Calculated properties

Mo(110) with adsorbed Cr(CO)6 and no other surface species or termination layer, molecularly adsorbed at 0.89 per nm²
functional: vdW-DF2
min. d(C–Mo), adsorbate C to surface Mo: 2.19 Å

monoclinic hafnium oxide, Ni_Hf, charge -1, spin 1/2, about C1 symmetry, nucleus: O with 2 Hf at 2.01 to 2.08 Å and 1 Ni at 2.14 Å, 2.14 Å from the atom with the most spin
functional: r2SCAN on HSE06 geometries
remark: the ground state is unsure
CQ(¹⁷O): -2.45 MHz
Voronoi spin population of the atom: 0.083 electrons

a-SiO2 with a surface OH coverage of 4.1 per nm², reaction C2H3O2* + H2 → AcOH + H* at a full inhibitor layer of acetic acid (bound by AcOH + OH* → C2H3O2* + H2O; 3.4 per nm²), surface cell area 1.45 nm²
functional: ωB97M-V//r2SCAN+rVV10
remark: r2SCAN+rVV10 missed its lab check on layers' densities and losses; one patch of a glass that a learned potential made; the slab has a lower form
reaction barrier from the adsorbed state: 1.88 eV
ETS − E(separated reactants): 1.76 eV
reaction energy to the adsorbed products, relative to the separated reactants: 0.62 eV
reaction energy including product desorption, relative to the separated reactants: 1.14 eV
byproduct desorption energy, E_des: 0.52 eV

IGZO [P2/m, monoclinic], Hf_In-O_i complex, Ga and Zn ordered in rows, charge +2, spin 1/2, on the In site with 6 O at a mean 2.19 Å, about Cs symmetry, nucleus: In with 6 O at 2.16 to 2.24 Å, 4.76 Å from the atom with the most spin
functional: PBEsol on HSE06 geometries
remark: the isotropic part lacks core polarization
isotropic hyperfine coupling constant a_iso for ¹¹⁵In: -12.9 MHz
b(¹¹⁵In) (A∥ = a + 2b): 0.11 MHz

wurtzite GaN [P63mc], interstitial Ru, net spin 1 μB at charge +1 and 0 μB at charge 0, in a metastable form at charge 0
functional: HSE06
remark: one charge is never the lowest (negative U); one charge would lose its carrier to a band; such values missed their lab check
reorganisation energy λ for q = +1, starting at the q = 0 equilibrium geometry: 1.24 eV
mean number of phonons emitted (Huang–Rhys factor) on relaxing in charge state +1 from the charge 0 geometry: 58
effective harmonic phonon energy of the q = +1 potential energy curve in the +1/0 configuration coordinate diagram: 20 meV
effective harmonic phonon energy of the q = 0 potential energy curve in the +1/0 configuration coordinate diagram: 18 meV
emission linewidth at 0 K for hole capture by the 0 charge state: 0.37 eV

reaction Ru(EtCp)2* + O* → Ru(EtCp)* + cyclo[C(CH2CH3)(O)CHCHCHCH]* on Ru(10-15)
functional: harmonic transition-state theory on rev-vdW-DF2
remark: this method missed its lab check on barriers; a much lower path may exist; only an estimate, as no saddle converged
log10 of the forward rate constant in site⁻¹ s⁻¹ at 200 °C and unit coverages: -5.1
log10 of the forward rate constant in site⁻¹ s⁻¹ at 300 °C and unit coverages: -2.1
log10 of the forward rate constant in site⁻¹ s⁻¹ at 400 °C and unit coverages: 0.0
log10 kb (s⁻¹ per site, unit coverages) at 300 °C: -7.9

the gas-phase reaction cyclo[CH2CH2CH2CH2CH2CH2CHCH] → cyclo[CH2CH2CH2CHCH2CH2CHCH] + H
functional: ωB97M-V//PBE0-D3(BJ)
remark: not checked against measurements
enthalpy of reaction at 298 K: 384.5 kJ/mol

single Co atom adsorbed on clean TiC(100)
functional: r2SCAN+rVV10
remark: this method missed its lab check on metal adatoms
adatom binding energy relative to the free atom (negative = bound): -2.942 eV

the gas-phase reaction Hf(OMe)4(NMe3) → Hf(OMe)4 + NMe3
functional: CCSD(T)//PBE0-D3(BJ)
remark: not checked against measurements
bond dissociation enthalpy (BDE) at 298 K: 78.9 kJ/mol

a shorted capacitor of polar (Pca21) Hf0.5Zr0.5O2 (001) between Si-ended CoSi2(001) electrodes, 8 cation planes thick, ordered alloy, fluorite-type CoSi2 strained to fit the film, abrupt single-domain model, polarization counted from cubic fluorite, with 1 O removed for each outermost cation at its top interface, polarized away from the top interface
functional: r2SCAN+rVV10
remark: not checked against measurements; the electrode is strained by up to 5.1%
n-type Schottky barrier shift at the top interface with respect to the stoichiometric case: -0.04 eV

diamond cubic silicon [Fd-3m, cubic], Au_Si-N_Si complex, charge +1, spin 1/2, about C1 symmetry, nucleus: Si with 4 Si at 2.32 to 2.36 Å, 6.09 Å from the atom with the most spin
functional: PBEsol on HSE06 geometries
Voronoi spin population of the atom: 0.039 electrons

isolated neutral Ga–Ru diatomic system, spin-polarized (unrestricted), lowest state found
functional: scalar-relativistic r2SCAN
expectation value of S² at a separation of 1.3 Å: 0.75
expectation value of S² at a separation of 1.4 Å: 0.75
expectation value of S² at a separation of 1.5 Å: 0.87
expectation value of S² at a separation of 1.6 Å: 0.94
expectation value of S² at a separation of 1.8 Å: 1.11
expectation value of S² at a separation of 2 Å: 1.31

amorphous ZrO2, one N2 molecule, at one cell's lowest site, centred 2.19 Å from the nearest atom of the undisturbed glass, closest contact N to O 2.28 Å
functional: rev-vdW-DF2 on r2SCAN+rVV10 geometries
remark: not checked against measurements; a learned potential made the glass; for the intact gas, which may also react with the glass
solution energy E_sol (gas-phase reference, negative = bound): 1.27 eV

amorphous In-Ga-Zn-O (In:Ga:Zn = 3:1:1), In atom (bonded to 5 O and 1 H; to 6 O without the defect; 1.93 Å from the defect) at an O vacancy holding two H (charge 0; as two H on metals; the missing O was bonded to 2 In and 2 Zn; nearest metals Zn at 1.9 Å, In at 2.2 Å, Zn at 2.5 Å, In at 2.5 Å and Zn at 3.0 Å)
functional: r²SCAN
remark: such values missed their lab check, which had only other elements; a learned potential made the glass
nuclear quadrupole interaction constant C_Q(¹¹⁵In): -136 MHz
quadrupole asymmetry parameter η: 0.69

H replacing O in the Ti3AlC(001) / a-HfO2 / Ti3AlC(001) stack, distance to the outermost electrode plane 1.8 Å, interface 1, neighbours: 1 Al, 2 Hf, sheet density 7.2×10¹³ cm⁻²
functional: LAK
remark: one site in one model; only its sign was checked against measurements
ΔSBH for electrons (positive = increase in effective work function): -0.04 eV

complex formation step CoF2(H2O)4 + F⁻ ⇄ CoF3(H2O)2⁻ + 2 H2O in aqueous medium
functional: r2SCAN-D4/SMD//B3LYP-D4 with no outer waters
remark: the same calculation in ωB97M-V/SMD missed its lab check; the method's mean absolute error on like measurements is 8.8 log units
log10 of the stability constant at 25 °C: 11.4

germanium (100) surface, initially bare with p(2×2) buckled dimers, after adsorption of 6.3 × 10¹⁴ HF molecules/cm², 1.28 nm² supercell
functional: r2SCAN+rVV10
remark: a rebuilt layer, which a real surface needn't reach
mean net atomic charge (Bader) of added H with 1 Ge neighbours: -0.27 e
mean H-Ge bond distance for added H coordinated to 1 Ge: 1.530 Å

hydrogen-passivated Si0.5Ge0.5(100)-2×1 surface with a single H bonded to every dimer atom, etch step (*Ge)(*GeH)(*Si)Si(OH) + H2O(g) + H2O(g) → (*GeH)(*Si)Si(OH)2 + *GeH + H2O(g) (H2O breaking the Si-Ge back bond, with a second H2O as the proton's relay), reactant geometry at Si: r(Si–O) = 1.66, r(Si–Si) = 2.36, r(Si–Ge) = 2.40 and 2.47 Å, scissile bond 2.40 Å, A_cell = 1.22 nm²
functional: HSE06-D3(BJ)//r2SCAN+rVV10 with a ωB97M-V cluster correction
remark: not checked against measurements; one random arrangement of the alloy
energy change on co-adsorbing the two unreacted molecules (negative means bound): -0.87 eV
energy of reaction for infinitely separated reactants and products: -0.20 eV
reaction energy from separated reactants to adsorbed products: -0.60 eV
energy required to desorb the volatile reaction product: 0.40 eV

a free-standing (110) film of 6 cation layers cut from rock salt (Fm-3m) AlN, bare
functional: one-shot HSE06 on r2SCAN+rVV10 orbitals and geometries
remark: not checked against measurements; the k-mesh can miss a band edge
energy from the valence band maximum to the vacuum level (average of both surfaces): 5.40 eV
electron affinity E_vac − EC (avg. of both sides): 3.13 eV
theoretical bandgap energy (counting any surface states): 2.3 eV

TiN(111) surface with a full O monolayer at bulk-continuation N sites, one in three O present as O-H, reaction Ru(chd)(CO)3 → Ru(chd)(CO)2* + CO (Ru(chd)(CO)3 = tricarbonyl(1,3-cyclohexadiene)ruthenium), cell footprint 0.93 nm², gas pressure set to 10 Pa
functional: transition-state theory on rev-vdW-DF2//r2SCAN+rVV10
remark: this method missed its lab check on sticking probabilities
log10 of the site-normalised net rate (s⁻¹) at 150 °C, parallel reactions not considered: -11.4
log10 of the site-normalised net rate (s⁻¹) at 250 °C, parallel reactions not considered: -9.2
log10 of the site-normalised net rate (s⁻¹) at 350 °C, parallel reactions not considered: -7.6
log10 of the site-normalised net rate (s⁻¹) at 450 °C, parallel reactions not considered: -6.5

hydroxyl-covered (0001) face of alpha-Al2O3 bearing 15.3 bridged OH groups per square nanometre, O atom (in CH3O3S; bonded to S, and to Al of the surface; accepting an H bond from O) of the adsorbed product of the step OH* + MeSO3H → O3SMe* + H2O, 0.73 nm⁻² coverage
functional: r2SCAN ΔSCF on r2SCAN+rVV10 geometries
remark: its lab check passed, but had no case like this; the product may have lower forms
O 1s core ionization energy (relative to the vacuum level of the surface with no adsorbate, calibrated using one experimental peak): 536.56 eV
O 1s binding energy shift relative to the substrate peak: 2.32 eV
O 1s initial-state shift vs. the substrate line: 2.00 eV
O 1s final-state shift vs. the substrate line: 0.32 eV

NH2/NH-terminated amorphous Si3N4 (4.3 NH2/nm², 4.3 NH/nm²), reaction [C11H19O2]* + MoO2Cl2 → Cl* + [C11H19O2]MoO2Cl at a full inhibitor layer of 2,2,6,6-tetramethyl-3,5-heptanedione (enol) (bound by Hthd + NH2* → C11H19O2* + NH3; 1.7 per nm²), less one molecule per cell,, cell footprint 1.16 nm², gas pressure set to 10 Pa
functional: transition-state theory on rev-vdW-DF2//r2SCAN+rVV10
remark: not checked against measurements; its edge-sharing tetrahedra may be unusually reactive; one patch of a glass that a learned potential made; the reference layer relaxed to a lower form; the slab has a lower form; with estimated vibrations
log10[k(400 °C)/s⁻¹] for the adsorbed precursor state reacting: -7.5

thermal IrSi ALD on IrSi(011) (Si termination, b < a < c) with IrCl3 precursor followed by SiH4 co-reactant, doses: 10 Pa for 2 s then 100 Pa for 10 s, with 5 s purges
functional: a mean-field microkinetic model on optB88-vdW//rev-vdW-DF2 (worse than guessing on published processes)
remark: this model missed its lab check; growth from the precursor alone may be false; some by-products' volatility is assumed; saturation is unsure, as dense layers rebuild the surface
minimum temperature of the ALD window, scanned from 50 to 400 °C: 175 °C
maximum ALD window temperature in a 50–400 °C scan: 175 °C

HfGeTe [P4/nmm, tetragonal], cell and coordinates from the r²SCAN meta-GGA
functional: GGA-PBEsol
ballistic-limit conductance per cross-sectional area, current crossing the (001) plane: 0.0669 ×10¹⁵ S/m²
ballistic-limit conductance per cross-sectional area, current crossing the (100) plane: 0.315 ×10¹⁵ S/m²
ballistic-limit conductance per cross-sectional area, current crossing the (110) plane: 0.294 ×10¹⁵ S/m²
ballistic-limit conductance per cross-sectional area, current crossing the (101) plane: 0.298 ×10¹⁵ S/m²
ballistic-limit conductance per cross-sectional area, current crossing the (111) plane: 0.285 ×10¹⁵ S/m²

isolated neutral Cd–Lu diatomic system, lowest state found, referenced to the free atoms
functional: scalar-relativistic PBE0
remark: not checked against measurements
energy relative to the separated atoms at R = 0.9 Å: 397.1 eV
energy relative to the separated atoms at R = 1 Å: 246.1 eV
energy relative to the separated atoms at R = 1.1 Å: 157.4 eV
energy relative to the separated atoms at R = 1.2 Å: 103.1 eV
energy relative to the separated atoms at R = 1.3 Å: 68.46 eV
energy relative to the separated atoms at R = 1.4 Å: 45.98 eV

gaseous PH2Br, name: bromophosphine
functional: ωB97M-V//ωB97X-D3(BJ)
remark: not checked against measurements
IE_ad: 9.54 eV
adiabatic electron affinity: 0.91 eV
vertical electron detachment energy of the anion: 2.50 eV

interstitial O near the interface of amorphous Al2O3 on amorphous InGaZn4O7, 0.6 Å into the amorphous InGaZn4O7 from interface 2, bonded to 1 In + 1 O + 1 Zn at charge 0, bonded to 1 Al + 2 In + 1 Zn at charge -2, Fermi level at the VBM of amorphous InGaZn4O7, against O2 molecules
functional: HISS
remark: one site in one model; not converged with the cell's size; not checked against measurements
formation energy, charge state -1: 3.07 eV
formation energy, charge state -2: 4.98 eV

adsorbed Sb cluster of size n = 5 on W(110), lowest-lying isomer found, unreacted with the support
functional: RPBE
remark: the same calculation in r2SCAN+rVV10 missed its lab check; a larger cell may hold a lower, longer shape
detachment energy of one atom to an isolated adatom: -0.16 eV

AlPt [P213, cubic], freestanding [100]-oriented nanowire, 1.2 nm in diameter,, 38 atoms/cell, cell formula Al19Pt19
functional: r²SCAN
fraction of bulk bonds broken in the ideal cut (bond cutoff 3.12 Å): 22 %
fraction of undercoordinated atoms in the ideal bulk-cut structure: 63 %

the reaction CH2CH(CH2)O* → CH2CH(CH)O* + H* on Ir(211)
functional: rev-vdW-DF2
r(C···H) of the scissile bond in the transition structure: 1.45 Å
absolute value of the transition-state imaginary frequency, frozen slab: 562 1/cm
net adsorbate charge at the transition state from Bader analysis: -0.65 e
ZPE correction to Ea,fwd: -0.13 eV

O-deficient site (V_O) with added N close to the a-Al2O3/a-InGaZnO4 interface, d_int = 1.2 Å (in a-Al2O3, from interface #1)
functional: HSE06
remark: one site in one model; includes a wider rearrangement of the stack; a lower structure may be missing; not checked against measurements
detachment energy of nitrogen as a free atom, with the charge state staying at +2: 1.85 eV
Eb(N) at EF = midgap of a-InGaZnO4 (vs. free N atom, Eb > 0 means bound): 1.86 eV
binding energy of N relative to a free N atom (positive if bound), Fermi level at the CBM of amorphous InGaZnO4: 3.79 eV

reconstruction of the clean β-phase Ga2O3 (010) face, after HBr adsorption (0.7 molecules nm⁻²), 1.37 nm² supercell
functional: r2SCAN+rVV10
q_Ga from Bader analysis before modification, averaged over surface Ga that will bond to 1 added Br: 1.93 e
mean QTAIM (Bader) atomic charge of surface Ga in the modified surface, 1 added Br attached: 1.86 e
mean d(Ga–O) of intact back bonds, pre-modification, surface Ga receiving 1 added Br: 1.877 Å
mean d(Ga–O) of intact back bonds, post-modification, surface Ga with 1 added Br: 1.988 Å